When the reaction GaCl3(g) → GaCl2* + Cl* (dissociative adsorption) at the two atoms of the upper terrace's last dimer (bare Si and bare Si) on otherwise H-passivated Si(001)-2×1 surface with rebonded SB steps (4.73 nm² supercell) is calculated with r2SCAN+rVV10, the bond distance of the new Ga-Si bond in the product state is 2.37 Å and the bond distance of the new Cl-Si bond in the product state is 2.12 Å.